With DFT-r2SCAN, we obtain for orthorhombic Nb₁₁Hf in Cmmm a near-Fermi-level density of states (DOS, window half-width ≈ 0.4 eV) of 1.359 states/eV per atom.

With DFT-HSE06, we obtain for monoclinic GaHg₂AgSeS₃ in Cm a calculated VBM–CBM gap of 1.05 eV.